Computed values

Formula & Case & Functional & Remark & Energy of the final state with respect to the neutral passivated site alone and a free H$_2$O molecule [eV] \\
\hline
a Ge dangling bond (backed by three Ge) near the interface of GeO2 on Ge(001) & 0.9 Å into the Ge from interface 1, total charge 0, reaction: Ge-Cl + H2O → Ge-OH + HCl & DFT-r2SCAN & one path at one site in one model; the products have a lower arrangement; not checked against measurements & 0.49 \\
Si dangling bond back-bonded to three Si atoms near the Al$_2$O$_3$/Si(001) interface & 0.5 Å into the Si from interface 2, the lower (001) face of Si against Al2O3, total charge 0, reaction: among the atoms of Si-Cl + H2O, a step that breaks Si-Cl, Al-O and O-H and forms Si-O, Al-Cl and O-H & DFT-r2SCAN & one path at one site in one model; the products have a lower arrangement; not checked against measurements & -0.40 \\